[transition-state theory on ωB97M-V//r2SCAN+rVV10] amorphous Si3N4, surface groups: 4.3 NH2/nm² + 4.3 NH/nm², reaction Ru(tmm)(CO)3 → Ru(tmm)(CO)2* + CO (Ru(tmm)(CO)3 = tricarbonyl(trimethylenemethane)ruthenium) at a full inhibitor layer of methanesulfonic acid (bound by MeSO3H + NH2* → CH3SO3* + NH3; 3.4 per nm²), supercell area 1.16 nm², p_gas = 10 Pa (remark: not checked against measurements; from a constrained structure, not a true saddle; its edge-sharing tetrahedra may be unusually reactive; one patch of a glass that a learned potential made; the final products' energy is unknown; the slab has a lower form; with estimated vibrations): log10 of the net rate per site in s⁻¹, ignoring competing reactions (150 °C) = -36.3, log10 of the net rate per site in s⁻¹, ignoring competing reactions (250 °C) = -29.4, log10 of the net rate per site in s⁻¹, ignoring competing reactions (350 °C) = -24.7
[transition-state theory on rev-vdW-DF2//r2SCAN+rVV10] clean W(110), reaction [C2H3O2]* + Hf(NEtMe)4 → NEtMe* + [C2H3O2]Hf(NEtMe)3* (Hf(NEtMe)4 = tetrakis(ethylmethylamido)hafnium) at a full inhibitor layer of acetic acid (bound by AcOH → C2H3O2* + ½ H2; 7.4 per nm²), less one molecule per cell,, supercell area 1.48 nm², p_gas = 10 Pa (remark: not checked against measurements; from a constrained structure, not a true saddle; the final products' energy is unknown; with estimated vibrations): log10 of the net rate per site in s⁻¹, ignoring competing reactions (150 °C) = -55.2, log10 of the net rate per site in s⁻¹, ignoring competing reactions (250 °C) = -46.0, log10 of the net rate per site in s⁻¹, ignoring competing reactions (350 °C) = -39.8
[transition-state theory on HSE06-D3(BJ)//r2SCAN+rVV10] amorphous SiO2 with 4.1 OH per 100 Å² of surface, reaction [C2H3O2]* + Hf(OiPr)4 → OiPr* + [C2H3O2]Hf(OiPr)3 (Hf(OiPr)4 = tetraisopropoxohafnium) at a full inhibitor layer of acetic acid (bound by AcOH + OH* → C2H3O2* + H2O; 3.4 per nm²), less one molecule per cell,, supercell area 1.45 nm², p_gas = 10 Pa (remark: not checked against measurements; an unconfirmed saddle; one patch of a glass that a learned potential made; the slab has a lower form; with estimated vibrations): log10 of the net rate per site in s⁻¹, ignoring competing reactions (150 °C) = 2.0, log10 of the net rate per site in s⁻¹, ignoring competing reactions (250 °C) = 1.4, log10 of the net rate per site in s⁻¹, ignoring competing reactions (350 °C) = 0.4
[transition-state theory on optB88-vdW//r2SCAN+rVV10] clean Mo(110), reaction Ru(dmbd)(CO)3 → Ru(dmbd)(CO)2* + CO* (Ru(dmbd)(CO)3 = tricarbonyl(2,3-dimethylbutadiene)ruthenium), supercell area 1.12 nm², p_gas = 10 Pa (remark: r2SCAN+rVV10 missed its lab check on sticking probabilities; a lower path may exist; the product can fall back, so it assumes a further step that takes 1 s): log10 of the net rate per site in s⁻¹, ignoring competing reactions (150 °C) = 0.6, log10 of the net rate per site in s⁻¹, ignoring competing reactions (250 °C) = 0.6, log10 of the net rate per site in s⁻¹, ignoring competing reactions (350 °C) = 0.5, log10 of the net rate per site in s⁻¹, ignoring competing reactions (450 °C) = 0.5